Computed values

amorphous In-Ga-Zn-O (In:Ga:Zn = 10:1:1), O atom (bonded to 4 In; 3.55 Å from the defect) at two interstitial H from a split H2 (charge 0; as one H on metal and a hydroxyl; the metals nearest to either H are In at 1.9 Å, In at 2.0 Å, In at 2.5 Å, In at 2.6 Å and In at 2.7 Å)
functional: r²SCAN
remark: not checked against measurements; a learned potential made the glass; with the core hole its sign may differ
O 1s binding energy shift in the initial-state approximation, relative to the O mean in the pristine film: 0.02 eV
initial-state O 1s core-level shift (CLS) from the same atom's binding energy in the pristine structure: 0.21 eV

magnesium monoxide (MgO) (Fm-3m), Fe hopping between interstitial positions, path: the lowest for long-range travel, charge 0
functional: GGA-PBEsol
remark: a rival form or path lies close; the supercell may bias an open shell's anisotropy; not checked against measurements
dE_m/dε for in-plane biaxial strain, (001) plane (ε > 0 in tension, min. over orientations): -3 meV/%
biaxial strain sensitivity of the activation energy for migration, (001) plane, tension positive, signed maximum over orientations: 31 meV/%
minimum strain derivative of the migration barrier over orientations, uniaxial stress along [110] (tensile strain positive): -17 meV/%
maximum strain derivative of the migration barrier over orientations, uniaxial stress along [110] (tensile strain positive): 15 meV/%

pristine Rh(111), Cl atom (in Cl2Si; bonded to Si, and to Rh of the surface) of reacted SiHCl3 (split into Cl2Si (on Rh), H (on Rh) and Cl (on Rh)), 1.01 nm⁻² coverage
functional: RPBE ΔSCF on r2SCAN+rVV10 geometries
remark: not checked against measurements; other products may be lower
Cl 2p3/2 binding energy shift relative to Cl bonded to Si in gas-phase SiHCl3 (work function of the adsorbate-free surface added): -2.73 eV

amorphous In-Ga-Zn-O (In:Ga:Zn = 4:1:1), O atom (bonded to 4 In; 3.75 Å from the defect) at interstitial H (charge +1; as a hydroxyl; nearest metals Ga at 2.6 Å, In at 2.6 Å, In at 2.8 Å, In at 3.0 Å and In at 3.3 Å)
functional: r²SCAN
remark: not checked against measurements; a learned potential made the glass; the structure isn't a minimum in HSE06; includes a lasting rearrangement of the glass; without the cell's charged background, about 0.2 eV higher per unit of positive charge; with the core hole its sign may differ
O 1s binding energy shift in the initial-state approximation, relative to the O mean in the pristine film: 0.21 eV
initial-state O 1s core-level shift (CLS) from the same atom's binding energy in the pristine structure: 0.07 eV

Zr3Al (Pm-3m), interstitial O next to a vacancy of Zr
functional: r²SCAN
remark: not checked against measurements
formation energy relative to the most stable O site in the extreme Zr-rich limit, where a native defect has zero formation energy: 1.92 eV
formation energy relative to the most stable O site in the extreme Al-rich limit, where a native defect has zero formation energy: 1.49 eV
relative formation energy of O (most stable site = 0) at chemical potentials midway between the two limits: 1.70 eV

amorphous In-Ga-Zn-O (In:Ga:Zn = 2:1:1), O atom (neighbours Ga at 1.83 Å (which has 4 O), Zn at 1.90 Å (4 O), In at 2.18 Å (3 O); 2.27 Å from the defect) at an O vacancy holding one H (charge -1; as H on metal; the missing O was bonded to 1 In and 2 Ga; nearest metals Ga at 1.9 Å, Ga at 2.0 Å, In at 2.3 Å, In at 3.0 Å and Zn at 3.5 Å)
functional: r²SCAN
remark: such values missed their lab check; a learned potential made the glass; it may ionize in a larger cell; metals trap two of the electrons, and in HSE06 such forms are almost never as stable as charge +1; the sign means little, as η is near 1
oxygen-17 quadrupolar coupling C_Q: 3.53 MHz
ηQ: 0.87

SiH2CH3 on Si-terminated Mo3Si(110) with 7.4 Br atoms per nm² preadsorbed, 1.35 nm² surface supercell
functional: optB88-vdW//rev-vdW-DF2
remark: the same calculation in rev-vdW-DF2 missed its lab check on clean surfaces
reaction energy to form it from the gases CH4, SiH4 and H2: 0.67 eV
weakening of adsorption relative to the clean surface (positive if weaker): 1.56 eV

bare Si0.5Ge0.5(100), with buckled dimers (p(2×2)), Si atom (in Cl5Si2; bonded to 2 Cl and Si, and to Ge of the surface) of reacted Si2Cl6 (split into Cl5Si2 (on Ge) and Cl (on Si)), coverage 0.82 per nm²
functional: r2SCAN on r2SCAN+rVV10 geometries
remark: one random arrangement of the alloy; other products may be lower
Bader charge on Si in the ground state: 1.62 e
QTAIM charge of Si in the presence of the core hole, including the hole's charge: 0.61 e
extra electrons in the adsorbate's Bader volumes with the core hole relative to the ground state (overestimate of charge transfer): 0.64

pristine Ir(111), ordered monolayer of the amine C12H27N (R-NH2 → RNH2*, R = dodecyl)
functional: r2SCAN+rVV10 on rev-vdW-DF2 geometries
remark: not checked against measurements; a thicker slab probably binds a little more strongly; a small difference, which magnifies errors
differential reaction energy per molecule from 3.93 to 4.49 molecules/nm² (negative = favorable): -1.0 eV
differential reaction energy per molecule from 4.49 to 5.24 molecules/nm² (negative = favorable): -1.1 eV

the gas-phase dissociative electron attachment e⁻ + AsMe2(SiMe3) → AsMe2⁻ + SiMe3
functional: CCSD(T)//ωB97X-D3(BJ)
remark: not checked against measurements
thermochemical threshold at 0 K: 2.14 eV

LiF (Fm-3m), (111) surface, 16.1 Å slab, with a stepped cut in a cell of 5.64 × 5.64 Å at 60°, on one of the slab's two faces, for the Li atom 1.10 Å below the outermost atom
functional: r²SCAN
remark: a lower structure may be missing; may depend on the slab's thickness
partial charge from Bader analysis: 0.91 e
minimum Li-F distance: 1.82 Å

Ru(acac)3* → Ru(CH3C(O)CHC(CH2)O)(acac)2* + H* step on ruthenium (0001) bearing 5.7 adsorbed NH per nm², 1.59 nm² cell, acac: acetylacetonate
functional: harmonic transition-state theory on r2SCAN+rVV10//rev-vdW-DF2
remark: the same calculation in rev-vdW-DF2 missed its lab check on clean surfaces' barriers; any barrier to entering the layer is left out; may be too fast, as any rise to the separated fragments isn't counted
log10 of the reactive sticking probability at 300 °C, assuming no blocking by the layer: 0.0

4H-SiC (P63mc) with Cd on 1.56% of the C sites (7.6×10²⁰ cm⁻³), periodic array of neutral dopants, site beside 4 Si (hexagonal), at the undoped r2SCAN lattice, site symmetry 3m, no spin-orbit coupling
functional: HSE06 on r2SCAN geometries
remark: not checked against measurements
doping-induced energy shift of the lowest sublevel of the split minority-spin conduction band minimum: 0.008 eV
spectral weight, lowest split CBM level (minority spin): 19 %
energy shift on doping of the second-lowest component of the split conduction band minimum in the minority-spin channel: 0.078 eV
minority-spin spectral weight of the second-lowest level of the split conduction band edge: 63 %

initially bare Au(111), after adsorbing 10.3 O per nm², 0.87 nm² cell
functional: r2SCAN+rVV10
remark: a rebuilt layer, which a real surface needn't reach; from a provisional projection
initial (pre-modification) average ICOHP of the surviving Au–Au back bonds of a lifted surface Au that gains 2 O from the added atoms: -0.74 eV
⟨ICOHP⟩ of intact backbonds to Au after modification (lifted surface Au bound to 2 added O): -0.32 eV

AlN(10-10) (clean surface), surface Al atom (bonded to 3 N, and to N of the adsorbate; 0.1 Å above the adsorbate-free surface's top heavy atom) beside intact adsorbed SiH3(NMe2), 1.08 nm⁻² coverage
functional: HSE06 ΔSCF on r2SCAN+rVV10 geometries
remark: its lab check passed, but had no case like this; at best metastable, as a reacted form is lower
Al 2p3/2 core-level shift with respect to the substrate line: 0.43 eV

LaAlO3 (amorphous), reaction La-O + H2 → La-H + H-O of one molecule with one La-O bond, one typical site with d(La–O) = 2.64 Å, CN(attacked La) = 7 O, CN(leaving O) = 2 Al + 1 La, angles at O = 92° and 113° to this bond
functional: transition-state theory on r2SCAN+rVV10
remark: not checked against measurements; a learned potential made the glass; other bonds change too; the attacked bond doesn't fully break; no tunnelling or back reaction
log10 of the pre-exponential factor in s⁻¹ at 25 °C, including the zero-point contribution: 12.7
log10 of the pre-exponential factor in s⁻¹ at 400 °C, including the zero-point contribution: 12.6
log10 of the pre-exponential factor in s⁻¹ at 900 °C, including the zero-point contribution: 12.5